LaNi2B2 (space group I4/mmm) by r²SCAN → theoretical density 6.86 g cm⁻³, formation energy with respect to competing phases 96 meV/atom, atomization energy per atom 5.52 eV atom⁻¹, density of states at the Fermi energy 0.67 per eV per atom
TaNi6In (space group P4/mmm) by the Boltzmann equation for a metal (on r2SCAN's electron-phonon coupling, with PBEsol's spin-orbit correction) → electron mean free path λ at 300 K (r2SCAN, with any SOC correction) 33.8 nm, phonon contribution to the electrical resistivity at 300 K at the r2SCAN level, with any spin-orbit coupling (SOC) correction included 14.47 μΩ·cm, ρ(300 K) for 8 nm × 8 nm wire (r2SCAN, SOC-corrected where applicable) 54.7 μΩ·cm, electron mean free time in the Drude model at 300 K 66.5 fs, ratio of worst-direction to best-direction resistivity in r2SCAN, after any SOC correction 1.18, phonon-limited resistivity at 300 K along the most conductive direction (r2SCAN, with any spin-orbit correction) 13.73 μΩ·cm
LiPmTe₂ (space group P3m1), temperature: 300 by Boltzmann equation in r2SCAN → Tr(κL)/3 (r2SCAN, T = 300 K) 4.15 W/m·K, lowest directional κL at 300 K (r2SCAN, phonon BTE) 2.56 W/m·K, r2SCAN Boltzmann-transport lattice thermal conductivity anisotropy (highest/lowest direction) at 300 K 1.92, mean relative phonon linewidth at 300 K (BTE, r2SCAN) 2.21 %, proportion of κL due to wave-like phonon tunnelling at 300 K (Boltzmann equation, r2SCAN) 0.90 %
Y₂Mo₂C₃ (space group C2/m) by r²SCAN → shear modulus G 106.2 GPa, Young's modulus 262 GPa